transition state 3 in the aqueous-phase Al–As scission of the AlAs model cluster Al(OH)<sub>2</sub>(H<sub>2</sub>O)-AsH<sub>2</sub> by HF, 3 further explicit waters, etchant at 1 mol/L, a path on which the metal first binds the new group; at this point: Al-As breaks / ωB97M-V/SMD//B3LYP-D4 / bond order (Wiberg) of the Al–As linkage to the departing fragment 0.38 / net atomic charge of the aluminum centre from intrinsic atomic orbitals 1.46 e / IAO partial charge of the leaving arsenic atom 0.25 e